DFT results

Crystal  Space group  System  Functional  Result
tantalum tungsten nitride TaWN2  No. 36  (010) slab, thickness t = 8.7 Å  LDA  theoretical band gap 0.00 eV
intermetallic Co2PdNi2  -  (10-11)-cut slab, around 9 Å in thickness, indices relative to the ordered structure's axes  r2SCAN  work function 4.58 eV